{"formula": "β-ZnP2(001) slab", "case": "P-terminated, with P and ZnP beneath", "xc": "r²SCAN", "Δz of surface P (positive away from the slab center) [Å]": -0.18}
{"formula": "ZnO", "case": "Na_Zn-Zn_i pair", "xc": "HSE", "remark": "Na_Zn–Zn_i(+1) has rearranged away from the named sites; shallow levels aren't counted", "only stable charge state [e]": 1}
{"formula": "monoclinic CaTi2F10(001) slab", "sg": "C2", "case": "terminated by half a layer of F, with F and TiF beneath, from the bulk band edges", "xc": "HSE", "E_vac − E_CBM [eV]": 5.14}
{"formula": "columbite MgNb2O6", "case": "Pm_Mg", "xc": "r2SCAN with HSE06 band edges", "remark": "further charges may be stable", "N_unpaired (excluding 4f, q = +1)": 0.00, "N_unpaired (excluding 4f, q = 0)": 1}